First-principles data

crystal	space group	system	measured	theory	result
MgPtSn	P-62m	Pt-site Al (next to 3 Mg and 6 Sn), 1 in 9	-	HSE06	electronic DOS in a window of about ±0.4 eV centered on the Fermi energy 0.275 states/eV per atom
MnAl	Pm-3m	-	MnAl (τ, P4/mmm): ordered moment 1.94 μB (for Mn)	LDA	electronic DOS in a window of about ±0.4 eV centered on the Fermi energy 0.954 states/eV per atom; spin polarization near the Fermi level -39.54 %; maximum site-projected spin moment 3.005 μB
TiCrC	P-62m	-	-	PBEsol	electronic DOS in a window of about ±0.4 eV centered on the Fermi energy 0.666 states/eV per atom; spin polarization near the Fermi level -26.71 %; maximum site-projected spin moment 0.885 μB
PdAl	P213	-	-	MS2	electronic DOS in a window of about ±0.4 eV centered on the Fermi energy 0.272 states/eV per atom
NbPd6Cu	P4/mmm	neutral vacancy on the Pd sublattice (next to 4 Nb and 8 Pd), 32-atom cell	-	PBEsol	electronic DOS in a window of about ±0.4 eV centered on the Fermi energy 0.723 states/eV per atom
D022 TaAl3	-	Al-site Hg (site 1 of 2), 1 in 27	-	PBEsol	electronic DOS in a window of about ±0.4 eV centered on the Fermi energy 0.211 states/eV per atom
Pd5Te	Cmmm	neutral Te vacancy, 36-atom cell	-	r2SCAN	electronic DOS in a window of about ±0.4 eV centered on the Fermi energy 0.876 states/eV per atom
Co2Al3	I4/mmm	neutral vacancy on the Al sublattice (next to 9 Al and 5 Co), 25-atom cell	-	rMS-RPBEl	electronic DOS in a window of about ±0.4 eV centered on the Fermi energy 0.355 states/eV per atom; spin polarization near the Fermi level 41.24 %; total spin magnetic moment of the cell 3.773 μB; maximum site-projected spin moment 0.591 μB
HfCoNiGa	F-43m	Ga-site Ge, 1 in 8	-	r2SCAN	electronic DOS in a window of about ±0.4 eV centered on the Fermi energy 0.303 states/eV per atom; spin polarization near the Fermi level -3.97 %; maximum site-projected spin moment 1.520 μB
NiB	Cmcm	Ga substituting for Ni, 1 in 12	-	LDA	electronic DOS in a window of about ±0.4 eV centered on the Fermi energy 0.397 states/eV per atom
IrCoNi2Al4	R-3m	-	-	OFR2	electronic DOS in a window of about ±0.4 eV centered on the Fermi energy 0.462 states/eV per atom; spin polarization near the Fermi level -22.13 %; maximum site-projected spin moment 0.838 μB
PtAg3	Pm-3m	Ag-site Ni, 1 in 24	-	PBEsol	electronic DOS in a window of about ±0.4 eV centered on the Fermi energy 0.469 states/eV per atom; spin polarization near the Fermi level -10.54 %; total spin magnetic moment of the cell 0.512 μB; maximum site-projected spin moment 0.376 μB